Computed values

| crystal | symmetry | system | method | result |
|---|---|---|---|---|
| MgO | Fm-3m | B on Mg's site next to Ga on Mg's site, charge +2, Cs symmetry | r2SCAN meta-GGA | ⟨d(B–O)⟩ over 3 O neighbors of the defect B 1.407 angstrom; net μ$_{spin}$ 0 Bohr magnetons |
| HfSiO4 | I41/amd | B on Si's site next to a vacancy of O, charge 0, Cs symmetry | PBEsol at r2SCAN's lattice | ⟨d(B–O)⟩ over 3 O neighbors of the defect B 1.400 angstrom |